Ba₂Pd(210) slab (P4₂/mnm); DFT-r2SCAN; surface formation energy: 0.51 J/m^2
BaAg₂Te₂(210) slab (Pnma); r²SCAN+rVV10; surface formation energy: 0.56 J/m^2
CsAu₄Ga₄(130) slab (I4/m); DFT-r2SCAN; surface formation energy: 0.61 J/m^2
Zr₃TiPt₂N(331) slab (Fd3̄m); DFT-r2SCAN; surface formation energy: 2.29 J/m^2